Computed values

1. VS2 (space group P-3m1): PBE+D3(BJ) volume 16 Å³/atom
2. AlIn3O6 (space group R3), (10-10)-plane biaxial strain: -1%: GGA-PBE energy relative to the unstrained cell 2.174 meV/atom, mean in-plane stress, positive in tension -2.674 GPa
3. InGaAl4N6 (space group Cm), (100)-plane biaxial strain: -0.8%: HSE06@PBE theoretical band gap 3.7 eV
4. ScAl3O6 (space group R3), in the ScGa3O6 lattice: PBE0 theoretical smallest direct gap 6.949 eV
5. Hg2GaAlO4 (space group P-3m1): MACE-MPA-0 (machine-learned potential) bulk modulus 124 GPa
6. TiO2 (space group P42/mnm), on the lattice of SnO2: HSE theoretical band gap 2.8 eV; vs experiment: unstrained TiO2 (anatase, I41/amd): band gap = 3.3 eV
7. LaAlO3 (space group I4/mcm), +3% uniaxial strain along [001], other dimensions held: PET-MAD-S 1.6 (machine-learned potential) energy relative to the unstrained cell 8.487 meV/atom, uniaxial stress, positive in tension 8.119 GPa
8. AlBN2 (space group Cm): LDA theoretical band gap 2.8 eV
9. LiAsO2 (space group P4mm): SCAN hole mass (harmonic mean over directions) 0.955 m_e
10. Pb4Ge3Sn (space group P3m1): BLYP volume 38 Å³/atom
11. TaMo2N3 (space group P-3m1), (10-10)-plane biaxial strain: -1.5%: r²SCAN theoretical band gap 0.0 eV
12. HgBeS2 (space group P3m1): GGA-PBEsol (remark: doubtful) mean electronic relative permittivity 7.632
13. CaPbZr2O6 (space group Amm2), at p = 4 GPa: GGA-PBEsol volume 13 Å³/atom
14. B27 FeB, +2% biaxial strain in (001), no Poisson relaxation: r²SCAN theoretical band gap 0.0 eV; vs experiment: unstrained FeB (Pnma): band gap = 0 eV (a metal, no gap)
15. VSe2 (space group P-3m1): LDA volume 18 Å³/atom
16. V5FeO9F3 (space group Amm2): PBE+U net moment 0.7 μB/atom
17. LiCaAlP2 (space group Pmmm), -0.75% biaxial strain in the (001) plane: PBEsol+D3 density of states within about 0.2 eV of the Fermi level 0.505 states/eV per atom
18. Zr3Ti2N5 (space group C2/m): r²SCAN energy of formation -1.9 eV/atom
19. Ta6GaPb (space group Pm-3): GGA-PBE density of states within about 0.2 eV of the Fermi level 1.352 states/eV per atom
20. h-BN (space group P63/mmc), under uniaxial strain of +1.6% in the [1-100] direction: rev-vdW-DF2 energy relative to the unstrained cell 5.740 meV/atom, uniaxial stress, positive in tension 13.03 GPa
21. InGaO2, atomically thin sheet: GGA-PBEsol (remark: doubtful) electron affinity 6.6 eV
22. AlN: GW (G0W0 from PBE) theoretical band gap 5.8 eV; vs experiment: band gap = 6.1 eV (wurtzite, 0 K)
23. R-Nb2O5, under uniaxial strain of +1% in the [100] direction: GGA-PBEsol hole mass (harmonic mean over directions) 1.944 m_e, energy relative to the unstrained cell 0.785 meV/atom, uniaxial stress, positive in tension 1.928 GPa
24. Ge2O3H2 (space group R-3): SevenNet-0+D3(BJ) (machine-learned potential) volume 13 Å³/atom